Calculated properties

With r2SCAN, against HSE06's band edges, we obtain for a F interstitial defect in magnesium zirconate (MgZrO3) (R3c) an EC − ED of 4.19 eV, an acceptor energy level EA measured from the top of the valence band of 2.27 eV and a depth of the defect's deepest level from the nearer band edge of 2.27 eV.
Calculations on B3 beryllium selenide with r²SCAN yield a formation energy per atom of -0.9 eV atom⁻¹.
Calculations on tetragonal zinc orthotitanate with HSE yield a formation energy per atom of -2.2 eV atom⁻¹. In the lab, it shows a formation enthalpy of -1649.8 kJ/mol (tetragonal, 298 K).
With r²SCAN, we obtain for a (11-2)-oriented surface of Ca5Si2N6 (C2/m) a surface energy σ of 1.0 J/m^2.
With r2SCAN+rVV10, we obtain for Hf2NbTe2 (I4/mmm) a mean atomic volume of 24 Å³ per atom.
Calculations on RbIO4 (I41/a) with r²SCAN yield a net magnetic moment μ of 0.0 μB per atom.
Calculations on orthorhombic antiperovskite Ca3GeO (Pnma) with DD-RSH-CAM with spin-orbit coupling yield a calculated Eg^dir − Eg (DD-RSH-CAM) of 0.00 eV.
Calculations on Sr2In2O5 (Pnma) with r²SCAN yield a density of 5.73 g/cm³, an E_hull (compound itself excluded from the hull) of 46 meV per atom and an energy of cohesion of 4.87 eV atom⁻¹.
With r²SCAN, we obtain for a C interstitial defect in ScNiP (Pnma) an interstitial carbon binding energy of -2.57 eV, a ΔV on adding one C atom of 10.6 Å³ and a change in total magnetic moment of the cell on adding one C atom of 0.00 Bohr magnetons.
Calculations on a (001)-oriented surface of HfTiCu (P4/nmm) with the study of adsorption in HSE06 (starting from r2SCAN's structures) yield a DFT-HSE06 adsorption energy of atomic hydrogen of -0.94 eV, a DFT-HSE06 adsorption energy of atomic nitrogen of -4.07 eV and a HSE06 adsorption energy of H relative to that of N of 3.13 eV.
With r2SCAN+rVV10, we obtain for La2SbI2 (R-3m) (orbitals: I La Sb) an IP of the freestanding monolayer of 3.92 eV, a vacuum-level shift from one side of a freestanding layer to the other of 0.00 eV, a calculated bandgap difference ΔEg (isolated layer minus bulk crystal) of 0.00 eV, a 2D magnetization M2D of a freestanding layer of 0 μB per nm² and an energy per unit area required to peel a layer from the bulk of 12.8 meV/Å^2.
Calculations on La18Mn8ZnSb36 (C2) with r²SCAN yield a density of 6.60 g/cm³, an E_hull (compound itself excluded from the hull) of 28 meV per atom, an energy of cohesion of 3.93 eV atom⁻¹ and a N(EF) of 0.25 per eV per atom.
Calculations on Y3Rh2Cd3 (P-62m) with r²SCAN yield a mean atomic volume of 22 Å³ per atom.
With r2SCAN+D4, we obtain for ZnC4N2H14Cl4 (P21/c) a mean atomic volume of 10 Å³ per atom.
With r²SCAN, we obtain for a (111)-oriented surface of Na2NiF4 (Pbam) an ionization potential (IP) of 5.4 eV.
Calculations on a (010)-oriented surface of HoTlIn (Cmmm) with r²SCAN yield a surface energy σ of 0.8 J/m^2.
Calculations on the (110) surface of YFe4Si2 (Pnnm) with RPBE yield a S adsorption energy (RPBE) of -2.04 eV.
With r2SCAN+rVV10, we obtain for Na3InBi2 (P21/c) a density of 5.61 g/cm³, an E_hull (compound itself excluded from the hull) of -49 meV per atom, an energy of cohesion of 2.28 eV atom⁻¹ and a N(EF) of 0.00 per eV per atom.
Calculations on Cu3Mo2O8(OH)2 (P-1) with r2SCAN+U yield a formation energy per atom of -1.4 eV atom⁻¹.
Calculations on MgInGaTe4 (I-4) (start: r²SCAN) with GW (G0W0 from r2SCAN) yield a calculated electronic band gap of 2.5 eV.
Calculations on the (100) surface of La5Pb2Sn2 (Cmce) with r2SCAN+rVV10 yield a surface energy σ of 0.9 J/m^2.
Calculations on a (114)-oriented surface of FePd7 (I4/mmm) with RPBE yield an O adsorption energy (RPBE) of 0.88 eV, a ΔE_ads(CO) at the RPBE level of -1.55 eV and a ΔE_O* − ΔE_CO* from RPBE of 2.424 eV.
With r²SCAN, we obtain for RaSi4O9 (P321) a formation energy per atom of -3.1 eV atom⁻¹.
With the study of doping limits (r2SCAN, against HSE06's band edges), we obtain for lithium metasilicate (Li2SiO3) (Cmc21) an upper limit of the Fermi level under n-type doping, measured down from the CBM of 0.92 eV and a p-type dopability limit above the valence band edge of 1.06 eV.